Computed values

tetragonal Ti2CN (I41/amd), diffusion of the Mg_Ti-V_Ti complex, an ordered alloy; r²SCAN (remark: not checked against measurements); solute–vacancy binding enthalpy at 0 K (positive when the pair is bound): -0.06 eV
cubic ZrC (Fm-3m), Ge diffusing by the vacancy mechanism, on C's site, paired with a vacancy of C; PBEsol on r2SCAN geometries (remark: not checked against measurements); solute–vacancy binding enthalpy at 0 K (positive when the pair is bound): 0.13 eV
hexagonal WC (P-6m2), Bi diffusing by the vacancy mechanism, on W's site, paired with a vacancy of W; PBEsol on r2SCAN geometries (remark: not checked against measurements); solute–vacancy binding enthalpy at 0 K (positive when the pair is bound): 1.46 eV
AuAl2 (Fm-3m), Fe migration by the vacancy mechanism, on Al's site, paired with a vacancy of Al; RPBE on r2SCAN geometries (remark: not checked against measurements); solute–vacancy binding enthalpy at 0 K (positive when the pair is bound): 0.31 eV
ZrN (Fm-3m), In migration by the vacancy mechanism, on N's site, paired with a vacancy of N; r²SCAN (remark: not checked against measurements); solute–vacancy binding enthalpy at 0 K (positive when the pair is bound): 0.22 eV
tetragonal Ru2Al3 (I4/mmm), Hf diffusing by the vacancy mechanism, on Al's site, paired with a vacancy of Al; r²SCAN (remark: not checked against measurements; a lower, disordered structure isn't counted); solute–vacancy binding enthalpy at 0 K (positive when the pair is bound): 0.00 eV
cubic Mo3Si (Pm-3n), Cr diffusing by the vacancy mechanism, on Mo's site, paired with a vacancy of Mo; RPBE on r2SCAN geometries (remark: not checked against measurements); solute–vacancy binding enthalpy at 0 K (positive when the pair is bound): 0.01 eV
hexagonal HfB2 (P6/mmm), Si diffusing by the vacancy mechanism, on Hf's site, paired with a vacancy of Hf; r²SCAN (remark: not checked against measurements; may not be converged with the cell's size); solute–vacancy binding enthalpy at 0 K (positive when the pair is bound): 1.23 eV
MoSi2 (I4/mmm), Ir migration by the vacancy mechanism, on Mo's site, paired with a vacancy of Mo; r²SCAN (remark: not checked against measurements; may not be converged with the cell's size); solute–vacancy binding enthalpy at 0 K (positive when the pair is bound): 0.33 eV
cubic CoSi2 (Fm-3m), Sb diffusing by the vacancy mechanism, on Si's site, paired with a vacancy of Si; PBEsol on r2SCAN geometries (remark: not checked against measurements); solute–vacancy binding enthalpy at 0 K (positive when the pair is bound): 0.35 eV
cubic ScAl (Pm-3m), Be diffusing by the vacancy mechanism, on Al's site, paired with a vacancy of Al; PBEsol on r2SCAN geometries (remark: not checked against measurements); solute–vacancy binding enthalpy at 0 K (positive when the pair is bound): -0.04 eV
Pd2Si (P-62m), Sn migration by the vacancy mechanism, on Pd's site, paired with a vacancy of Pd; r²SCAN (remark: not checked against measurements; the host rearranges differently round the pair and the lone vacancy); solute–vacancy binding enthalpy at 0 K (positive when the pair is bound): 0.34 eV
orthorhombic NiSi (Pnma), Sb diffusing by the vacancy mechanism, on Si's site, paired with a vacancy of Si, axes b < a < c; RPBE on r2SCAN geometries (remark: not checked against measurements); solute–vacancy binding enthalpy at 0 K (positive when the pair is bound): 0.50 eV
hexagonal VN (P-6m2), Ni diffusing by the vacancy mechanism, on N's site, paired with a vacancy of N; RPBE on r2SCAN geometries (remark: not checked against measurements); solute–vacancy binding enthalpy at 0 K (positive when the pair is bound): 0.75 eV
orthorhombic Mo2C (Pbcn), Rh diffusing by the vacancy mechanism, on Mo's site, paired with a vacancy of Mo, axes a < c < b; PBEsol on r2SCAN geometries (remark: not checked against measurements); solute–vacancy binding enthalpy at 0 K (positive when the pair is bound): 0.44 eV
trigonal Nb2N (P-31m), Zn diffusing by the vacancy mechanism, on Nb's site, paired with a vacancy of Nb; PBEsol on r2SCAN geometries (remark: not checked against measurements); solute–vacancy binding enthalpy at 0 K (positive when the pair is bound): 0.16 eV
ZrSi2 (Cmcm), Hf migration by the vacancy mechanism, on Zr's site, paired with a vacancy of Zr, axes c < a < b; PBEsol on r2SCAN geometries (remark: not checked against measurements); solute–vacancy binding enthalpy at 0 K (positive when the pair is bound): 0.04 eV
IrO2 (P42/mnm), Ga migration by the vacancy mechanism, on Ir's site, paired with a vacancy of Ir; RPBE on r2SCAN geometries (remark: not checked against measurements); solute–vacancy binding enthalpy at 0 K (positive when the pair is bound): 0.00 eV
tetragonal Nb4N3 (I4/mmm), Li diffusing by the vacancy mechanism, on Nb's site, paired with a vacancy of Nb; PBEsol on r2SCAN geometries (remark: not checked against measurements); solute–vacancy binding enthalpy at 0 K (positive when the pair is bound): -0.03 eV
hexagonal TaSi2 (P6222), Bi diffusing by the vacancy mechanism, on Si's site, paired with a vacancy of Si; r²SCAN (remark: not checked against measurements); solute–vacancy binding enthalpy at 0 K (positive when the pair is bound): 1.00 eV
RuSi (Pm-3m), Nb migration by the vacancy mechanism, on Si's site, paired with a vacancy of Si; RPBE on r2SCAN geometries (remark: not checked against measurements; may not be converged with the cell's size); solute–vacancy binding enthalpy at 0 K (positive when the pair is bound): 0.35 eV
TiAl3 (I4/mmm), Mo migration by the vacancy mechanism, starting from Mo on Al's site and a vacancy of Al, whose lowest pair has Mo moved to Ti's site; r²SCAN (remark: not checked against measurements; a lower, disordered structure isn't counted; the host rearranges differently round the pair and the lone vacancy); solute–vacancy binding enthalpy at 0 K (positive when the pair is bound): 0.85 eV
cubic RhAl (Pm-3m), K diffusing by the vacancy mechanism, on Al's site, paired with a vacancy of Al; RPBE on r2SCAN geometries (remark: not checked against measurements); solute–vacancy binding enthalpy at 0 K (positive when the pair is bound): -0.01 eV
MoN (Pnma), Sc migration by the vacancy mechanism, on Mo's site, paired with a vacancy of Mo, axes b < c < a; r²SCAN (remark: not checked against measurements; the perfect host can distort, which makes this less sure; a structure wasn't relaxed in its final electronic state); solute–vacancy binding enthalpy at 0 K (positive when the pair is bound): 0.53 eV